[PBEsol] BaPbSn2F8 (Imm2): volume per atom = 17.9 Å³/atom
[SevenNet-0 (machine-learned potential)] MgPd5 (P-62m): ΔEf = -0.32 eV atom⁻¹
[r2SCAN] RbInO2 (R-3m), +3% uniaxial strain along [0001], other dimensions held: ΔE vs. the undeformed cell = 7.006 meV/atom, uniaxial tensile stress (negative in compression) = 4.999 GPa
[SOGGA] V3InO6 (R3): total magnetic moment per atom = 0.60 Bohr magnetons per atom
[HSE06] WIrO4 (Cmmm): ΔEf = -1.38 eV atom⁻¹
[HSE03] CaPr2S3 (P-3m1), at the lattice parameters of CaLu2S3: calculated electronic band gap = 0.00 eV
[r2SCAN+D3(BJ)] YVS4 (P-1) (remark: doubtful): hole effective mass (harmonic mean over directions) = 1.521 m_e
[PBEsol] A15 Mo3Ge (Pm-3n) (remark: doubtful: two programs disagree under PBEsol): electronic DOS in a window of about ±0.4 eV centered on the Fermi energy = 0.504 states/eV per atom
[GLLB-SC] CaMgS2 (P4/mmm): hole effective mass (harmonic mean over directions) = 0.567 m_e
[PET-MAD-S 1.6 (machine-learned potential)] ordered Cd0.75Zn0.25S0.5Te0.5 (P3m1): incompressibility = 49 GPa
[HSE06] Cu2SnS2Se (Imm2): electron effective mass m* = 0.12 m_e
[r2SCAN] FeNi2Te4 (C2/m), at 5 GPa: longest center-to-vertex distance in the Te coordination polyhedron = 2.666 angstrom, ΔV/V0 = -4.989 %